We ran HSE06@PBE on SiP2O7 [P63/m] and found that its calculated smallest direct gap is 8.129 eV.
We ran HSE06 on K2MgBr2Cl2 [I4/mmm] and found that its volume is 29.5 Å³ per atom.
When CoNiGa2 [P4/mmm] (P4/mmm order with 11% unlike pairs) is calculated with PBEsol, the calculated band gap is 0.00 eV.
When BaYLiSSe2 [Cmcm] (on the lattice of BaScLiSSe2) is calculated with PBEsol, the calculated band gap is 1.13 eV.
When B1 YN (-0.75% uniaxial strain along [001]) is calculated with TM, the energy relative to the unstrained cell is 0.883 meV/atom and the uniaxial stress, positive in tension is -2.438 GPa.
When MgTaOs2 [P4/mmm] is calculated with HISS+SOC, the calculated band gap is 0.00 eV.
We ran r²SCAN+rVV10 on PtMo2Se2Te4 [P-6m2] and found that its lattice constant a is 3.557 Å, its lattice constant c is 20.84 Å, its density is 7.675 g/cm³ and its mean distance to the nearest neighbour is 2.666 Å.
When a sheet of SnMoS4 is calculated with optPBE-vdW (remark: doubtful: the gap is so narrow that the bands may be crossed or inverted), the calculated smallest direct gap is 0.302 eV.